Calculated properties

| Crystal | Symmetry | Case | Theory | Remark | Result |
|---|---|---|---|---|---|
| NbSe2 | P6_3/mmc | Hf_Nb (site 1 of 2), 1 in 12 | rVV10 | - | density of states within about 0.4 eV of the Fermi level 0.635 states/eV per atom |
| AuNi4Yb | F-43m | - | AM05 | 4f moments left out | density of states within about 0.4 eV of the Fermi level 1.316 states/eV per atom; largest spin moment on one atom 0.000 μB |
| Al2Fe7 | P-3m1 | neutral Vac_Fe (next to 4 Al and 10 Fe), 36-atom cell | DFT-PBEsol | - | density of states within about 0.4 eV of the Fermi level 0.924 states/eV per atom; spin polarisation near the Fermi level -10.60 %; net spin moment of the cell 54.44 μB; largest spin moment on one atom 2.369 μB |
| Nb2IrSi2 | C2/m | - | SG4 | - | density of states within about 0.4 eV of the Fermi level 0.476 states/eV per atom |
| Au3Cu5Sn8 | P-3m1 | neutral Cu-on-Au antisite (site 1 of 2), 48-atom cell | DFT-PBEsol | - | density of states within about 0.4 eV of the Fermi level 0.343 states/eV per atom |
| Ag3Al2Ga6InLa3 | F222 | - | DFT-r2SCAN | - | density of states within about 0.4 eV of the Fermi level 0.261 states/eV per atom; energy of mixing from LaAgGa2Al and LaAgGa2In in the I-4m2 structure 0.255 meV/atom |
| CoHfSn | P-62c | neutral Sn_Co (10-fold site), 36-atom cell | MS-PBEl | - | density of states within about 0.4 eV of the Fermi level 0.411 states/eV per atom |
| Hf3N4Sc2 | P-3m1 | Bi_Hf (3-fold site), 1 in 12 | BEEF-vdW | - | density of states within about 0.4 eV of the Fermi level 0.279 states/eV per atom |